First-principles data

With AM05, we obtain for Ba3Pb2O7 (space group I4/mmm, #139) an atomic volume of 17.3 Å³ per atom.
With GFN1-xTB (tight binding), we obtain for GaAl3P3As (space group R3m) an atomic volume of 21.7 Å³ per atom.